Computed values

HSE06 on r2SCAN+rVV10 geometries predicts that (Ba, Ta)-codoped t-ZrO2 (P42/nmc) with dopants on 6.25% and 12.5% of cation sites, respectively (fully relaxed, single Zr26Ta4Ba2O64 SQS) (remark: the same calculation in r2SCAN+rVV10 missed its lab check; the tetragonal cell is distorted, and is tetragonal only on average) has an energy above the polar orthorhombic phase (Pca2_1) of -19.5 meV per formula unit.
LDA gives Hf0.5Zr0.5O2:Eu (12.5 cat%) in the monoclinic P21/c phase with compensating V_O on 3.12% of sites (fully relaxed, single Hf14Zr14Eu4O62 SQS) (remark: not checked against measurements) an energy above the polar orthorhombic phase (Pca2_1) of -11.7 meV per formula unit.
r2SCAN+rVV10 gives (Sc, V)-codoped t-HfO2 (P42/nmc) with dopants on 9.38% and 9.38% of cation sites, respectively (fully relaxed, single Hf26Sc3V3O64 SQS) (remark: this method missed its lab check; the tetragonal cell is distorted, and is tetragonal only on average) an energy above the polar orthorhombic phase (Pca2_1) of -4.6 meV per formula unit.
GGA-PBEsol gives aluminum and titanium co-doped monoclinic Hf0.5Zr0.5O2 (P21/c) on 6.25% and 3.12% of cation sites respectively, with 1.56% of O sites vacant for charge compensation (fully relaxed, single Zr15Hf14Al2TiO63 SQS) (remark: not checked against measurements) an energy above the polar orthorhombic phase (Pca2_1) of -46.2 meV per formula unit.
LDA gives tetragonal (P42/nmc) Hf0.5Zr0.5O2 with Si on 3.12% of the cation sites and Ce on 3.12% of the cation sites (stress-free, one quasi-random Hf15Zr15SiCeO64 cell) (remark: the same calculation in r2SCAN+rVV10 missed its lab check; the tetragonal cell is distorted, and is tetragonal only on average) an energy above the polar orthorhombic phase (Pca2_1) of -7.0 meV per formula unit.
r2SCAN+rVV10 predicts that tetragonal P42/nmc ZrO2 co-doped with Sc on 6.25% of cation sites and H on 3.12% of anion sites (fully relaxed, single Zr30Sc2O62H2 SQS) (remark: this method missed its lab check) has an energy above the polar orthorhombic phase (Pca2_1) of 23.3 meV per formula unit.
LDA gives monoclinic (P21/c) Hf0.5Zr0.5O2 with Al on 6.25% of the cation sites and W on 3.12% of the cation sites (stress-free, one quasi-random Zr15Hf14Al2WO64 cell) (remark: not checked against measurements) an energy above the polar orthorhombic phase (Pca2_1) of -38.2 meV per formula unit.
r²SCAN predicts that tetragonal (P42/nmc) ZrO2 with Sc on 6.25% of the cation sites, compensating vacancies on 1.56% of the O sites and uncompensated vacancies on 3.12% of the O sites (stress-free, one quasi-random Zr30Sc2O61 cell) (remark: the same calculation in r2SCAN+rVV10 missed its lab check) has an energy above the polar orthorhombic phase (Pca2_1) of 5.4 meV per formula unit.
LDA predicts that P21/c HfO2 with 3.12% of the cations replaced by Sc and 3.12% by P (fully relaxed, single Hf30ScPO64 SQS) (remark: not checked against measurements) has an energy above the polar orthorhombic phase (Pca2_1) of -46.3 meV per formula unit.
LDA predicts that antipolar orthorhombic Pbca Hf0.5Zr0.5O2 with a thulium cation fraction of 6.25% and a compensating oxygen-vacancy concentration of 1.56% of O sites (fully relaxed, single Hf15Zr15Tm2O63 SQS) (remark: not checked against measurements) has an energy above the polar orthorhombic phase (Pca2_1) of -12.4 meV per formula unit.
HSE06 on r2SCAN+rVV10 geometries predicts that (Ga, V)-codoped t-ZrO2 (P42/nmc) with dopants on 9.38% and 9.38% of cation sites, respectively (fully relaxed, single Zr26Ga3V3O64 SQS) (remark: the same calculation in r2SCAN+rVV10 missed its lab check; the polar phase is strongly distorted; the tetragonal cell is distorted, and is tetragonal only on average) has an energy above the polar orthorhombic phase (Pca2_1) of -47.3 meV per formula unit.
HSE06 on r2SCAN+rVV10 geometries gives P42/nmc-phase Hf0.5Zr0.5O2 whose cation sites are 12.5% Tm and whose O sites are 3.12% vacant, the vacancies compensating the dopant (fully relaxed, single Hf14Zr14Tm4O62 SQS) (remark: the same calculation in r2SCAN+rVV10 missed its lab check) an energy above the polar orthorhombic phase (Pca2_1) of -11.3 meV per formula unit.